DFT results

crystal; space group; method; energy of formation [eV per atom]
HgPtO2; R-3m; r²SCAN; -0.41
orthorhombic Sr₃Mg₄Ga₄; Immm; r²SCAN; -0.35
rhombohedral RbTl₂HoCl₆; R3; r2SCAN+rVV10; -2.03
cubic Cs₂PbNiCl₆; Fm-3m; r2SCAN+U+rVV10; -1.67
Pr(HCO2)3; R3m; r²SCAN; -1.54
Ni3CuGe; Cmcm; r²SCAN; -0.12
hexagonal CsGeP; P6₃mc; r2SCAN+rVV10; -0.34
BaAu2InGe; P4/nmm; r²SCAN; -0.60
Hf3Pt12Sn; P4/mmm; r²SCAN; -0.97
orthorhombic CuSbOSe; Aem2; r²SCAN; -0.64
monoclinic Na₃InBi₂; P2₁/c; r2SCAN+rVV10; -0.42
cubic Ni₂₃B₆; Fm-3m; r²SCAN; -0.17